Calculated properties

With r²SCAN, we obtain for D022 Ni3Ta (112) (remark: on (112), C next to Ta, H to Ni and Ta) a r2SCAN activation energy for dissociation of adsorbed CH4 of 0.77 eV, a CH4 dissociation barrier starting from the gas-phase molecule at the r2SCAN level of 0.609 eV and a r2SCAN saddle-point energy for CH4 dissociation of 0.61 eV.

Calculations on RhNb8 (10-10) in R-3 with r²SCAN yield a surface energy σ of 2.33 J m-2.

With HSE, we obtain for Nb3O in R-3c a computed band gap of 0.00 eV.

Calculations on SnMgCu2Te4 in I-42m with DD-r2SCANH with spin-orbit coupling yield a DD-r2SCANH minimum direct gap minus fundamental gap of 0.00 eV.

Calculations on Ni7InAs2 in I4/mmm with r²SCAN yield an incompressibility of 171 GPa.

Calculations on Rb4SnO3 in Pbca with r2SCAN+rVV10 yield a magnetic moment of 0.00 μB/atom.

Calculations on CoAs2O6 in P-31m with r²SCAN yield a rigidity modulus of 85 GPa and an elastic modulus (E) of 220 GPa.

Calculations on TaCa2N3 in C2/c with r²SCAN yield a V/N of 15.8 A^3/atom.

With HSE, we obtain for TaAlO4 in P2/c a computed Eg^dir of 5.54 eV and a computed Eg^SOC of 5.28 eV.

Calculations on CeNiCu in C2/m with r²SCAN yield an incompressibility of 66 GPa.

Calculations on the (11-24) surface of YCuGe in P63/mmc with r²SCAN yield a work function Φ of 3.75 eV.

With r2SCAN+rVV10, we obtain for CaGeI4 (201) in C2/m a surface energy σ of 0.23 J m-2.